Simulation summary

Calculations on delafossite AgLuO<sub>2</sub> with r2SCAN+rVV10 yield an E<sub>hull</sub> (compound itself excluded from the hull) of 9 meV/atom.
Calculations on ScOBr (Pmmn) with rev-vdW-DF2 yield an E<sub>hull</sub> (compound itself excluded from the hull) of -34 meV/atom.
With r2SCAN meta-GGA, we obtain for Ag1 Al1 (P2<sub>1</sub>3) an E<sub>hull</sub> (compound itself excluded from the hull) of 61 meV/atom and a D(E<sub>F</sub>) of 0.17 per eV per atom.
With r2SCAN meta-GGA, we obtain for Al1 Fe3 H1 (Pm-3m) an E<sub>hull</sub> (compound itself excluded from the hull) of 26 meV/atom and a D(E<sub>F</sub>) of 0.45 per eV per atom.